Calculated properties

When Hf$_{2}$TaNbTe$_{8}$ (C2/m, No. 12) is calculated with LDA (remark: doubtful: it includes the strain energy of another functional's geometry), the enthalpy of mixing ΔH$_{mix}$ from the P2/m end members HfTaTe$_{4}$ and HfNbTe$_{4}$ is -0.118 meV/atom.